compound  space group  case  theory  remark  result
tetragonal PbTiO3  P4mm, no. 99  interstitial Au (Au_i)  HSE06  this charge state isn't settled  distance from the Au atom to its nearest neighbour, O (charge +3) 1.97 Å; distance from the Au atom to its nearest neighbour, O (charge +1) 2.06 Å
Pb2ZrTiO6  R3m, no. 160  substitutional Au impurity at the Zr site (AuZr)  HSE06  this charge state isn't settled  distance from the Au atom to its nearest neighbour, O (charge -1) 1.97 Å; displacement of the Au atom from the lattice site (charge -1) 0.22 Å; distance from the Au atom to its nearest neighbour, O (charge -3) 1.95 Å; displacement of the Au atom from the lattice site (charge -3) 1.15 Å